Calculations on a Ga atom (bonded to 4 O; 3.05 Å from the defect) at an O vacancy with one H 2.5 Å away (charge +1; as H on metal; the missing O was bonded to 3 Ga; the metals nearest to the vacant site are Ga at 1.8 Å, Ga at 2.2 Å, Ga at 2.3 Å, Zn at 2.8 Å and Ga at 3.1 Å) in a-In–Ga–Zn–O with cation ratio In:Ga:Zn = 1:4:1 with r²SCAN (remark: not checked against measurements; a learned potential made the glass; without the cell's charged background, about 0.2 eV higher per unit of positive charge; with the core hole its sign may differ) yield an initial-state Ga 1s binding-energy shift (relative to its element's mean in the defect-free film) of 0.07 eV and an initial-state Ga 1s binding-energy shift (relative to the same atom without the defect) of -0.26 eV. Calculations on an O atom (bonded to 2 In, 1 Ga and 1 Zn; 3.92 Å from the defect) at interstitial H (charge +1; as a hydroxyl; nearest metals Ga at 2.7 Å, In at 2.7 Å, In at 2.8 Å, In at 2.9 Å and In at 3.0 Å) in a-In–Ga–Zn–O with cation ratio In:Ga:Zn = 4:1:1 with LAK on r²SCAN geometries (remark: such values missed their lab check; a learned potential made the glass; includes a lasting rearrangement of the glass) yield a quadrupole coupling C_Q of ¹⁷O of 2.81 MHz. Calculations on In on Zn's site in zinc-blende ZnSe (F-43m) (charge +1, no free-carrier scattering, 1e20 defects/cm³) with HSE06 (partly with r²SCAN force constants) + T-matrix and Boltzmann transport (remark: the same calculation in r2SCAN missed its lab check on dopants that give free carriers; the defect's scattering is probably a little low) yield a mean phonon-defect scattering rate (0.5 THz) of 0.019 ns⁻¹, a mean phonon-defect scattering rate (1 THz) of 0.52 ns⁻¹, a mean phonon-defect scattering rate (1.5 THz) of 7.6 ns⁻¹, a mean phonon-defect scattering rate (2 THz) of 32 ns⁻¹ and a mean phonon-defect scattering rate (3 THz) of 11 ns⁻¹. With r²SCAN, we obtain for silica (SiO2) (P4_12_12) (α-cristobalite structure, in tension along [001], other stresses relaxed) (remark: past the first instability in r2SCAN) a distance between the Si-O neighbours that the load stretches most (at 16.2% tensile strain) of 1.615 Å, a distance between the Si-O neighbours that the load stretches most (at 17.5% tensile strain) of 1.617 Å, a distance between the Si-O neighbours that the load stretches most (at 20% tensile strain) of 1.621 Å, a distance between the Si-O neighbours that the load stretches most (at 22.5% tensile strain) of 1.627 Å, a distance between the Si-O neighbours that the load stretches most (at 25% tensile strain) of 1.633 Å and a distance between the Si-O neighbours that the load stretches most (at 27.5% tensile strain) of 1.640 Å.